V-substituted InGaZnO₄ (R3m, 11.1% of the Zn sublattice, 1.4×10²¹ cm⁻³), Ga and Zn on separate crystal planes, periodically arranged neutral dopants, cell fixed to the undoped r2SCAN one, spin-orbit interaction omitted
functional: DFT (r2SCAN)
remark: not checked against measurements
mean energy of the minority-spin V d level in the conduction band above the valence band edge: 5.33 eV
lowest energy of the minority-spin V d-like level lying in the conduction band, measured from the valence-band maximum: 4.94 eV
upper edge of the minority-spin vanadium d level in the conduction band above the valence-band maximum: 6.02 eV
minority-spin V d-level occupancy in the CB: 0.0 %
share on V of the minority-spin V d level in the conduction band: 56 %